{"compound": "ilmenite-type MgGeO3", "system": "(0001) surface, slab thickness = 18.3 Å", "method": "DFT (r2SCAN)", "remark": "doubtful: it includes the strain energy of another functional's geometry", "surface energy [J/m²]": 1.1}
{"compound": "TiNbO4", "space_group": "Cmmm, orthorhombic", "system": "(100) surface, slab thickness = 9.9 Å", "method": "DFT (PBEsol)", "surface energy [J/m²]": 1.0}
{"compound": "CoFe", "space_group": "R-3m, rhombohedral", "system": "(10-10) surface, slab thickness = 3.6 Å", "method": "MACE-MPA-0 (machine-learned potential)", "surface energy [J/m²]": 2.3}
{"compound": "LuIn3", "space_group": "Pm-3m, cubic", "system": "(111) surface, slab thickness = 10.4 Å", "method": "DFT (PBEsol)", "surface energy [J/m²]": 0.8}
{"compound": "ordered LiGa0.5Al0.5O2", "space_group": "C2/m, monoclinic", "system": "(010) surface, slab thickness = 7.2 Å", "method": "DFT (LDA)", "remark": "doubtful: it includes the strain energy of another functional's geometry", "surface energy [J/m²]": 2.1}
{"compound": "Al2B2N3P", "space_group": "Cm, monoclinic", "system": "(010) surface, slab thickness = 6.7 Å", "method": "DFT (PBEsol)", "surface energy [J/m²]": 1.0}
{"compound": "ScGaAl2N4", "space_group": "Cm", "system": "(010) surface, 8.1 Å film", "method": "DFT (PBE)", "surface energy [J/m²]": 1.6}
{"compound": "Au", "space_group": "Fm-3m", "system": "(001) surface, 6.2 Å film", "method": "DFT (PBE)", "remark": "doubtful: it includes the strain energy of another functional's geometry", "surface energy [J/m²]": 0.9, "lab value": "Au (Fm-3m): mean surface energy = 1.41 J/m² (near melting point)"}
{"compound": "ordered FeGe0.5Si0.5", "space_group": "Pmn2_1, orthorhombic", "system": "(010) surface, slab thickness = 11.0 Å", "method": "MACE-MPA-0 (machine-learned potential)", "surface energy [J/m²]": 1.9}
{"compound": "hcp Fe", "space_group": "P63/mmc", "system": "(0001) surface, 9.5 Å film", "method": "PET-OMAD-S (machine-learned potential)", "surface energy [J/m²]": 2.8, "lab value": "Fe (δ, Im-3m): mean surface energy = 2.22 J/m² (high temperature, printed temperature unit doubtful)"}
{"compound": "Sr3CrN3", "space_group": "P6_3/m, hexagonal", "system": "(0001) surface, slab thickness = 7.9 Å", "method": "DFT (PBE)", "remark": "doubtful", "surface energy [J/m²]": 0.6}
{"compound": "SiO2", "space_group": "Pna2_1, orthorhombic", "system": "(010) surface, slab thickness = 17.8 Å", "method": "DFT (r2SCAN)", "surface energy [J/m²]": 2.2, "lab value": "SiO2 (amorphous): mean surface energy = 0.259 J/m² (296 K, surface enthalpy, dried precipitated silica gel, heat of solution calorimetry)"}
{"compound": "ordered Zr0.5Ti0.5N", "space_group": "P4/mmm, tetragonal", "system": "(110) surface, slab thickness = 4.5 Å", "method": "DFT (PBEsol)", "remark": "doubtful: it includes the strain energy of another functional's geometry", "surface energy [J/m²]": 1.6}
{"compound": "WMo2", "space_group": "Fmmm, orthorhombic", "system": "(010) surface, slab thickness = 4.4 Å", "method": "DFT (LDA)", "remark": "doubtful: it includes the strain energy of another functional's geometry", "surface energy [J/m²]": 3.2}
{"compound": "Co2GeSi", "space_group": "P21", "system": "(100) surface, 9.0 Å film", "method": "DFT (PBEsol)", "surface energy [J/m²]": 1.8}
{"compound": "Ag2PdO2", "space_group": "Immm, orthorhombic", "system": "(010) surface, slab thickness = 6.8 Å", "method": "DFT (PBEsol)", "remark": "doubtful: it includes the strain energy of another functional's geometry", "surface energy [J/m²]": 1.1}
{"compound": "half-Heusler MgCuSn", "system": "(110) surface, slab thickness = 4.4 Å", "method": "PET-MAD-S 1.6 (machine-learned potential)", "surface energy [J/m²]": 1.0}
{"compound": "hexagonal close-packed Tc", "system": "(0001) surface, slab thickness = 8.8 Å", "method": "PET-OMat-S (machine-learned potential)", "surface energy [J/m²]": 2.1}
{"compound": "rock-salt ZrN", "space_group": "Fm-3m, cubic", "system": "(001) surface, slab thickness = 13.7 Å", "method": "DFT (PBEsol)", "surface energy [J/m²]": 1.6}
{"compound": "wurtzite MgSe", "space_group": "P63mc", "system": "(10-10) surface, 14.6 Å film", "method": "DFT (LDA)", "remark": "doubtful: it includes the strain energy of another functional's geometry", "surface energy [J/m²]": 0.6}
{"compound": "CuP2", "space_group": "P2_1/c, monoclinic", "system": "(001) surface, slab thickness = 3.4 Å", "method": "DFT (PBEsol)", "surface energy [J/m²]": 1.0}
{"compound": "wurtzite InN", "space_group": "P6_3mc, hexagonal", "system": "(11-20) surface, slab thickness = 8.8 Å", "method": "LAK", "remark": "doubtful: it includes the strain energy of another functional's geometry", "surface energy [J/m²]": 1.6}
{"compound": "BaSn", "space_group": "Cmcm, orthorhombic", "system": "(001) surface, slab thickness = 9.5 Å", "method": "DFT (PBE)", "surface energy [J/m²]": 0.5}
{"compound": "Nb2WMo2", "space_group": "Fmm2, orthorhombic", "system": "(010) surface, slab thickness = 6.8 Å", "method": "DFT (PBE)", "surface energy [J/m²]": 2.7}